- non-crystalline In-Zn oxide of metal composition In:Zn = 1:3, Zn atom (bonded to 4 O; 3.23 Å from the defect) at an O vacancy holding one H (charge -1; as H on metal; the missing O was bonded to 1 In and 3 Zn; nearest metals Zn at 1.9 Å, Zn at 2.1 Å, Zn at 2.1 Å, In at 2.2 Å and Zn at 3.1 Å): r2SCAN (remark: such values missed their lab check; a learned potential made the glass; it may ionize in a larger cell; metals trap two of the electrons, and in HSE06 such forms are almost never as stable as charge +1) electric quadrupole interaction constant C_Q(⁶⁷Zn) -26.7 MHz, quadrupolar asymmetry parameter ηQ 0.47
- Si₂Ge≡Si• defect at the SiO2/Si0.75Ge0.25(110) interface, Si0.75Ge0.25 pseudomorphic to Si, 0.8 Å into the Si0.75Ge0.25 from interface 2, total charge 0, reaction: Si• + H2 → Si-H + H: r2SCAN (remark: one path at one site in one model; the same calculation in HSE06 missed its lab check) ΔE_rxn (separated reactants → separated products) 1.33 eV
- AlN, pair made of an O-on-N substitution and a Ti-on-Al substitution, charge 0, spin 1, about Cs symmetry, nucleus: Ti with 3 N at 2.06 to 2.14 Å and 1 O at 2.16 Å, part of the defect and with the most spin: HSE06 (remark: transition-metal guests' couplings missed their lab check; the orbital term is left out, and may be large) ⁴⁷Ti anisotropic hyperfine coupling b (A∥ = a + 2b) -2.69 MHz
- rutile TiO2 in P42/mnm, Mo on Ti's site, net spin 1 μB at charge +1 and 2 μB at charge 0: HISS (remark: depends on the cell's size; from an extrapolated curve; such barriers missed their lab check, and real ones can be far lower) classical electron capture barrier at charge +1 from the configuration coordinate diagram 0.02 eV
- γ-InSe (R3m) with Si on 6.25% of the In sites (1.1×10²¹ cm⁻³), bulk layered crystal, periodic array of neutral dopants, site beside 3 Se and 1 In (in its layer's upper half, along z), at the undoped r2SCAN+rVV10 lattice, site symmetry 3m, no spin-orbit coupling: r2SCAN on r2SCAN+rVV10 geometries (remark: not checked against measurements; another form is close in energy, and other methods may prefer it) shift of the valence band maximum on doping, referenced to the host atomic cores -0.084 eV, spectral weight retained by the valence band edge 96 %, fraction of the valence band edge state on silicon 0.9 %, CBM shift upon doping, with host-core alignment -0.339 eV, spectral weight retained by the conduction band edge 67 %, projection of the CBM state onto Si 11 %
- pristine copper (111) substrate, surface Cu atom (bonded to 9 Cu, and to Co of the adsorbate; level with the adsorbate-free surface's top heavy atom; one of 2 alike) beside the adsorbed product of the step CoCp(CO)2 → Co(C5H5)(CO)* + CO*, at a coverage of 1.14/nm²: RPBE ΔSCF on r2SCAN+rVV10 geometries (remark: its lab check passed, but had no case like this; not fully relaxed in its magnetic state; the product may have lower forms) BE(Cu 2p3/2) relative to the Fermi edge with single-line experimental calibration 932.56 eV, ΔEB(Cu 2p3/2) relative to the substrate line -0.25 eV
- (10-14) MgCl2, reaction Mg(OH)* + Cl* + H2O(g) → Mg(OH)2* + HCl(g) at a top Mg atom (originally bonded to 5 Cl), 1.56 nm² surface cell: rev-vdW-DF2//r2SCAN+rVV10 (remark: not checked against measurements) ligand uptake energy (negative = exothermic) 0.13 eV
- 3C-SiC in #216, I-on-C substitution, q = +1, no scattering by free electrons or holes: r2SCAN + T-matrix and Boltzmann transport (remark: this method missed its lab check on dopants that give free carriers; the defect's scattering is probably a little low; may not be converged in the phonon mesh) lattice thermal conductivity (LTC) with 1 × 10^17 defects/cm^3 at T = 300 K 502 W/mK, lattice thermal conductivity (LTC) with 1 × 10^18 defects/cm^3 at T = 300 K 481 W/mK, lattice thermal conductivity at 300 K for a defect concentration of 1 × 10¹⁹ cm⁻³ 385 W/mK, lattice thermal conductivity at 300 K for a defect concentration of 1 × 10²⁰ cm⁻³ 180 W/mK
- bare GaN(10-10), C atom (in C2H5; bonded to 2 H and C, and to Ga of the surface; one of 2 alike) of reacted AlEt3 (split into C2H5Al (on Ga and N) and 2 × C2H5 (on Ga)), coverage 1.01 per nm²: r2SCAN ΔSCF on r2SCAN+rVV10 geometries (remark: not checked against measurements; other products may be lower) core-level shift (CLS) of C 1s relative to carbon bonded to 2 H, one C and one Al in the free AlEt3 molecule -0.75 eV, C 1s initial-state shift vs. C bonded to 2 H, C and Al in gas-phase AlEt3 0.90 eV, final-state part of the C 1s CLS vs. C bonded to 2 H, C and Al in gas-phase triethylaluminum -1.65 eV
- Si-site vacancy in the interface region of SiO2 on a 4H-SiC(11-20) substrate, in 4H-SiC, d = 5.3 Å from interface 1, site CN = 4 (C): HISS (remark: one site in one model; a metastable level in HSE06; the defect moves or rebonds away from this site; the same calculation in HSE06 missed its lab check) +1/0 CTL referenced to the 4H-SiC VBM 2.38 eV, 0/-1 CTL referenced to the 4H-SiC VBM 1.86 eV
- amorphous In-Zn oxide (In:Zn = 5:1), Zn atom (bonded to 4 O; 3.37 Å from the defect) at interstitial H (charge -1; as a hydroxyl; nearest metals In at 2.6 Å, In at 3.0 Å, In at 3.0 Å, In at 3.3 Å and In at 3.3 Å): r2SCAN (remark: not checked against measurements; a learned potential made the glass; the structure isn't a minimum in HSE06; it may ionize in a larger cell; metals trap two of the electrons, and in HSE06 such forms are almost never as stable as charge +1; includes a lasting rearrangement of the glass; without the cell's charged background, about 0.2 eV higher per unit of positive charge; with the core hole its sign may differ) initial-state contribution to the Zn 1s binding energy shift from the average over Zn atoms in the defect-free film 0.21 eV, initial-state chemical shift of the Zn 1s XPS binding energy from the same atom's defect-free value 0.11 eV
- amorphous Ga-Zn oxide (Ga:Zn = 1:5), O atom (bonded to 4 Zn; to 3 Zn without the defect; 3.35 Å from the defect) at interstitial H (charge -1; as a hydroxyl; nearest metals Zn at 2.4 Å, Zn at 2.5 Å, Zn at 2.5 Å, Zn at 2.8 Å and Zn at 3.1 Å): r2SCAN (remark: such values missed their lab check; a learned potential made the glass; it may ionize in a larger cell; metals trap two of the electrons, and in HSE06 such forms are almost never as stable as charge +1) NQCC C_Q for ¹⁷O 1.90 MHz, quadrupolar asymmetry parameter ηQ 0.89
- hydroxylated m-HfO2(001) surface at a bridging OH coverage of 7.6 nm⁻², band of the bend of OH bonded to two Hf (mixed with the antisymmetric Hf-O stretch of O bonded to three Hf; the 4th highest in wavenumber of 4 such; one mode per cell) at the reacting site before the step O-H* + (O)2HfCl2* → (O)3HfCl* + HCl (earlier: HfCl4 binds at O-H and loses Cl as HCl, then the grafted group loses Cl as HCl to another O-H; one surface proton had also moved), cell area 1.1 nm²: rev-vdW-DF2 (remark: such values missed their lab check in r2SCAN+rVV10; less sure, as it couples to atoms that were held) harmonic frequency 666 cm-1
- near-interface H interstitial in SiO2/Si(110), 4.4 Å into amorphous SiO2 from interface 1, bonded to 1 O at charge +1 and to 1 Si at charge -1, EF at the Si VBM, H2 molecule reference: r2SCAN (remark: one site in one model; not checked against measurements) formation energy of the defect with charge q = 0 2.26 eV
- Ge-O bond scission by aqueous OH⁻ in GeF3-OSi(OH)3 (a model cluster for Ge silicate), explicit solvation by 3 further H2O, 1 mol dm⁻³ etchant, by an associative mechanism: ωB97M-V/C-PCM//B3LYP-D4 (remark: this method missed its lab check; no saddle was found, so a constrained structure stands in for it) G(TS1) − G(separated reactants) for Ge–O formation at 25 °C -27.7 kJ/mol
- dissociation of adsorbed O2 into 2 adsorbed O on Rh(211) precovered with 1.7 hexafluoroacetylacetonate per nm², 1.78 nm² cell, hfac: hexafluoroacetylacetonate: RPBE//rev-vdW-DF2 (remark: not checked against measurements; the layer has a lower arrangement that the search missed; the search may have missed a lower arrangement of the layer) ΔE_rxn (species adsorbed separately) -2.68 eV